Within DFT (r2SCAN), NbNi₅Cu₂ (space group I4/mmm) is found to have an rms Fermi velocity of 2.59 10⁵ m/s, a plasma frequency along the a axis of 3.15 eV, a ħω_p,b of 3.15 eV and a plasma frequency for light polarized along c of 3.49 eV.
Sr₅Ge₃ (space group I4/mcm) was studied in DFT (r2SCAN), where its rms Fermi velocity equals 2.49 10⁵ m/s, its plasma frequency along the a axis equals 1.36 eV, its ħω_p,b equals 1.36 eV and its plasma frequency for light polarized along c equals 0.61 eV.